Simulation summary

crystal	space group	method	result	lab value
antimony telluride (Sb2Te3)	C2/m	r2SCAN+rVV10	single-crystal elastic constant C46 6.7 GPa	-
TiVW	P-1	DFT (r2SCAN)	titanium 3d density of states at the Fermi energy per eV per titanium atom 1.21; vanadium 3d density of states at the Fermi energy per eV per vanadium atom 1.06; tungsten 5d density of states at the Fermi energy per eV per tungsten atom 0.53	-
Bi8Se9	R-3m	hybrid DFT (HSE06)	computed band gap 0.00 eV	-
MgPd8Te2	C2/m	DFT (r2SCAN)	single-crystal elastic constant C46 -7.0 GPa	-
Cr5Rh6As	Immm	DFT (r2SCAN)	single-crystal elastic constant C44 138 GPa; single-crystal elastic constant C55 130 GPa; single-crystal elastic constant C66 140 GPa	-
Cu5Au2Ge	I4/mmm	DFT (r2SCAN)	reflectance (λ = 450 nm) 54 %; reflectance (λ = 550 nm) 62 %; reflectance (λ = 633 nm) 70 %; reflectance (λ = 650 nm) 71 %	-
MgTaNi14	P4/mmm	DFT (r2SCAN)	mean net atomic charge of Mg from Bader analysis 1.60 e; mean net atomic charge of Ta from Bader analysis 1.29 e; mean net atomic charge of Ni from Bader analysis -0.21 e	-
magnesium chromite (MgCr2O4)	Fd-3m	hybrid DFT (HSE06)	size of the largest magnetic moment inside any chromium atomic sphere 2.47 Bohr magnetons	ordered moment 2.63 μB (for Cr, 4.2 K)
La4CoRu	P2_1/c	DFT (r2SCAN)	reflectance (λ = 450 nm) 53 %; reflectance (λ = 550 nm) 55 %; reflectance (λ = 633 nm) 58 %; reflectance (λ = 650 nm) 58 %	-
Y5MgAl4	P4/mmm	DFT (r2SCAN)	K0 61 GPa	-
CaScHfPt2	I-4m2	DFT (r2SCAN)	minimum Pt–Pt interatomic distance 2.62 Å; Hf–Pt nearest-neighbor distance 2.68 Å; Sc–Pt nearest-neighbor distance 2.68 Å; Ca–Pt nearest-neighbor distance 3.45 Å	-
Fe3O2F4	C2/m	r2SCAN+U	K0 141 GPa	-
Ni5SnSi	P4/mmm	DFT (r2SCAN)	reflectance (λ = 450 nm) 51 %; reflectance (λ = 550 nm) 58 %; reflectance (λ = 633 nm) 65 %; reflectance (λ = 650 nm) 66 %	-
NiSe2Br	C2/m	r2SCAN+rVV10	computed band gap 0.00 eV	-
Na2LaSbS4	Imma	DFT (r2SCAN)	principal component of the electric field gradient at the lanthanum site -5.35 ×10²¹ V/m²; EFG asymmetry (La) 0.32; La NQCC (absolute value) 26.7 MHz; position of the highest-frequency peak in the lanthanum NQR spectrum 5.66 MHz; principal component of the electric field gradient at the antimony site -1.34 ×10²¹ V/m²; EFG asymmetry (Sb) 0.00	-
Na5CrCl8	Cmmm	r2SCAN+U+rVV10	E_form -1.89 eV/atom	-
Y6SiP2Te3	C2/m	r2SCAN+rVV10	electronic density of states at the Fermi level N(EF) 0.33 per eV per atom	-
In8IrO8	Fm-3m	DFT (r2SCAN)	plasma frequency 0.99 eV; Fermi velocity vF (rms) 1.03 ×10⁵ m/s; ρλ 58.9 ×10⁻¹⁶ Ω m²; current spin polarisation P -100 %	-
yttrium (Y)	Fmm2	DFT (r2SCAN)	E_form 0.05 eV/atom	-
Rb3AgNp2S6	C2/m	hybrid DFT (HSE06)	computed smallest direct gap 2.11 eV	-
CoNiRhIr	R3m	DFT (r2SCAN)	Co–Ni nearest-neighbor distance 2.45 Å; Co–Ir nearest-neighbor distance 2.57 Å; Ni–Rh nearest-neighbor distance 2.58 Å	-
Ni2IrTe6	P-31m	r2SCAN+rVV10	single-crystal elastic constant C11 140 GPa; single-crystal elastic constant C12 55.8 GPa; single-crystal elastic constant C13 27.1 GPa; single-crystal elastic constant C33 50.3 GPa; single-crystal elastic constant C44 15.6 GPa; single-crystal elastic constant C15 5.0 GPa	-
Fe9Ge	C2/m	DFT (r2SCAN)	magnetic polarization J 2.26 T; degree of spin polarisation at the Fermi energy -18 %	-
Na2YMoO4(PO4)	Ibca	DFT (r2SCAN)	principal component of the electric field gradient at the molybdenum site -5.08 ×10²¹ V/m²; EFG asymmetry (Mo) 0.62; Mo NQCC (absolute value) 2.70 MHz; position of the highest-frequency peak in the molybdenum NQR spectrum 0.761 MHz; principal component of the electric field gradient at the phosphorus site 1.37 ×10²¹ V/m²; EFG asymmetry (P) 0.16	-
germanium ditelluride (GeTe2)	I-42d	r2SCAN+rVV10	CBM effective mass 0.38 mₑ	-
Na2AuF6	P2_1/c	DFT (r2SCAN)	magnitude of ms(Au) with SOC 0.39 Bohr magnetons; total spin magnetization with SOC 0.99 μB per formula unit	-
Li5BiSi2O8	C2	hybrid DFT (HSE06)	computed smallest direct gap 3.97 eV; computed fundamental gap including spin–orbit effects 3.21 eV; computed smallest same-k valence-to-conduction gap with SOC 3.43 eV	-
CrCoP2	Pmc21	DFT (r2SCAN)	K0 163 GPa	-
Mo2Zn2Al7	C2/m	DFT (r2SCAN)	interband contribution to ε2 at 0.5 eV 18; interband contribution to ε2 at 0.75 eV 14; interband contribution to ε2 at 1 eV 14; interband contribution to ε2 at 1.25 eV 19; interband contribution to ε2 at 1.5 eV 18; interband contribution to ε2 at 2 eV 16	-
K2AuOH	P2_1/m	DFT (r2SCAN)	me* (14° from [10−1]) 0.45 mₑ; conduction-band effective mass along the [101] axis 0.51 mₑ; electron effective mass along b 0.66 mₑ	-
AgScMo2O8	P-3m1	DFT (r2SCAN)	electron density-of-states effective mass 6.5 mₑ; NC (300 K) 4.2e+20 cm⁻³; energy separation to the next conduction band 0.00 eV; hole mass 36 mₑ; mdh* 36 mₑ; effective density of states in the valence band at 300 K 5.5e+21 cm⁻³	-
NaScPuCl6	P-31c	r2SCAN+rVV10	Sc–Cl nearest-neighbor distance 2.53 Å; Na–Cl nearest-neighbor distance 2.79 Å; Pu–Cl nearest-neighbor distance 2.79 Å	-